Computed values

Calculations on TiCuAs2 (space group P4/nmm) with DFT-r2SCAN yield an average Bader volume of Ti of 10.6 Å3, an average Bader volume of Cu of 12.3 Å3 and an average Bader volume of As of 19.7 Å3.
With DFT-r2SCAN, we obtain for Cs₅Rb₂Au₅ (space group #12) an average Bader volume of Cs of 45.7 Å3, an average Bader volume of Rb of 38.5 Å3 and an average Bader volume of Au of 56.8 Å3.
With DFT-r2SCAN, we obtain for HoRuSi (space group Pnma) an average Bader volume of Ho of 15.4 Å3, an average Bader volume of Ru of 20.8 Å3 and an average Bader volume of Si of 16.5 Å3.
Calculations on C₁₉H₁₃NO (space group #2) with r2SCAN+rVV10 yield an average Bader volume of C of 10.4 Å3, an average Bader volume of H of 6.3 Å3, an average Bader volume of O of 18.3 Å3 and an average Bader volume of N of 11.3 Å3.
With DFT-r2SCAN, we obtain for Ca2IrCuGa (space group Imm2) an average Bader volume of Ca of 14.3 Å3, an average Bader volume of Ir of 31.1 Å3, an average Bader volume of Cu of 20.6 Å3 and an average Bader volume of Ga of 21.9 Å3.
With DFT-r2SCAN, we obtain for V₁₂Rh₃Si (space group #47) an average Bader volume of V of 11.1 Å3, an average Bader volume of Rh of 20.3 Å3 and an average Bader volume of Si of 18.0 Å3.
Calculations on Ca3Ga2Ge4 (space group C2/m) with DFT-r2SCAN yield an average Bader volume of Ca of 14.7 Å3, an average Bader volume of Ga of 19.2 Å3 and an average Bader volume of Ge of 29.3 Å3.
Calculations on NaLiIn₂I₄ (space group #10) with r2SCAN+rVV10 yield an average Bader volume of Na of 10.0 Å3, an average Bader volume of Li of 4.6 Å3, an average Bader volume of In of 31.9 Å3 and an average Bader volume of I of 50.8 Å3.